Calculated properties

r2SCAN gives V2Co3Ni (C2) (remark: doubtful) a net moment of 0.5 μB per atom. HSE12s predicts that Al₅CoCuPt (P4mm) has a net moment of 0.2 μB per atom. r2SCAN predicts that the (100) surface of RbMoPO5Cl (P4/nmm) (9.7 Å film) has a net moment of 0.1 μB per atom. HISS predicts that Ge₂NpPd₂(1 0 0) (I4/mmm) (8.2 Å thick film) has a net moment of 0.9 μB per atom. r2SCAN predicts that Cs2CdNiF6 (Fm-3m) (remark: not the ground state) has a net moment of 0.2 μB per atom. PBEsol+SOC predicts that GdO₁₂Sc₄Y₃ (Pm) has a net moment of 0.3 μB per atom. PBEsol predicts that AgAsCuO₄ (I4̄) has a net moment of 0.1 μB per atom. PBEsol predicts that BaAu2VSe4 (I222) has a net moment of 0.1 μB per atom. r2SCAN predicts that the (110) surface of Hf2Zr2VN5 (C2/m) (11.9 Å film) (remark: doubtful) has a net moment of 0.0 μB per atom. PBEsol gives a film with its surfaces parallel to the (110) planes of Ni₄Pd (parent-cubic {210} orientation, with a thickness of about 8 Å) a net moment of 0.6 μB per atom. PBEsol+U gives NiO₄Ta(1 1 0) (I4₁md) (11.6 Å thick film) a net moment of 0.2 μB per atom. PBEsol gives the (11-20) surface of CoPt2Ni4 (R3m) (3.9 Å film) a net moment of 0.9 μB per atom. r2SCAN gives CoFe₂ (P3̄m1) a net moment of 2.4 μB per atom. PBEsol+SOC predicts that Pb2FeNbO6 (Fm-3m) has a net moment of 0.5 μB per atom. PBEsol predicts that a film with its surfaces parallel to the (110) planes of Cu₄Ni (roughly 8 Å in thickness, a {210} face of the cubic parent, outermost copper substituted with ruthenium) has a net moment of 0.5 μB per atom. r2SCAN gives the (10-11) surface of Co2PtNi2 (R-3m) (6.7 Å film) a net moment of 1.2 μB per atom.